First-principles data

[r2SCAN] orthorhombic Co1 Pt5 Rh2 (#69): DOS at E_F with SOC = 1.07 per eV per atom, SOC-corrected cohesive energy = 5.16 eV/atom
[r2SCAN] tetragonal Ag1 Pt6 Ta1 (#123): DOS at E_F with SOC = 0.73 per eV per atom
[r2SCAN] tetragonal Ir1 Pd4 Zn5 (#123): DOS at E_F with SOC = 0.27 per eV per atom
[r2SCAN] monoclinic Ca3 N4 Pa1 (#13): DOS at E_F with SOC = 0.38 per eV per atom